## clean W(110), reaction SiH2I2 → SiH2I* + I* at a full inhibitor layer of butanethiol (bound by BuSH → C4H9* + S* + ½ H2; 2.7 per nm²), supercell area 1.48 nm², p_gas = 10 Pa
transition-state theory on rev-vdW-DF2//r2SCAN+rVV10 results
remark: not checked against measurements; from a constrained structure, not a true saddle; the inhibitors move aside, over an unknown barrier; the top may be a constrained point on the way into the layer; with estimated vibrations
Arrhenius activation energy of the reaction from the adsorbed state (400 °C): 1.04 eV
log10 of the rate constant of the reaction from the adsorbed state in s⁻¹ (400 °C): 4.4
log10 of the reaction probability per collision (400 °C): -9.5

## RuCpEt(CO)2 adsorbed on bare Mo(110), 0.89 intact molecules per nm²
vdW-DF2 results
shortest bond from adsorbate C to surface Mo: 2.09 Å

## an extra Ga atom in amorphous SiBCN with 8% H, Fermi level at mid-gap
DD-PBE0 on r2SCAN geometries results
remark: not checked against measurements; the glass is a bond-switching model; the guest binds to a flaw of the glass in some cells
most stable charge state: 1 e

## gaseous YCl3(AsH3), name: (arsine)trichloroyttrium
ωB97M-V//ωB97X-D3(BJ) results
change in the anion's energy on relaxing from the neutral's geometry: -0.63 eV

## InGaZnO₄ (R3m) containing 3.1×10²¹ cm⁻³ of Sn_In defects (25% of In sites), Ga/Zn layer-ordered crystal, periodic neutral dopants, pristine r2SCAN cell, no SOC
TASK on r2SCAN geometries results
remark: not checked against measurements
dopant scattering potential for electrons (rms matrix element times cell volume, between states 1.12 Å⁻¹ apart and 2.69 eV from the band edge): 52 eV Å³

## diamond cubic Si (Fd3̄m, cubic), Siᵢ, charge +1, spin 1/2, about C3v symmetry, nucleus: Si with 5 Si at 2.35 to 2.47 Å, 2.41 Å from the atom with the most spin, mean of 3 alike
DD-PBE0 on HSE06 geometries results
remark: this charge is never the stable one; the isotropic part lacks core polarization
isotropic ²⁹Si hyperfine coupling a: -38.4 MHz
axial ²⁹Si hyperfine coupling b (A∥ = a + 2b): -3.00 MHz

## the reaction Ti(NH2)F* + H* → Ti(NH2)* + HF* on N/Ti-terminated TiN(100)
r2SCAN+rVV10//rev-vdW-DF2 results
remark: the same calculation in rev-vdW-DF2 missed its lab check; freeing the products takes more than this barrier; a much lower path may exist; a reactant or product has no intact minimum
activation barrier from the separately adsorbed reactants: 2.77 eV

## HfZrO4 (Pc), Sb on Hf's site, polar orthorhombic phase, Hf and Zr in alternate (001) planes, charge -2, spin 1/2, about C1 symmetry, nucleus: O with 2 Zr at 2.00 to 2.23 Å and 1 Hf at 2.11 Å, 2.23 Å from the atom with the most spin
HSE06 results
remark: this charge is never the stable one; a lower, rearranged state exists
principal ¹⁷O hyperfine value (smallest in size): -8.24 MHz
principal ¹⁷O hyperfine value (middle in size): -8.52 MHz
principal ¹⁷O hyperfine value (largest in size): -19.5 MHz
core-polarization part of the isotropic ¹⁷O hyperfine coupling: 2.33 MHz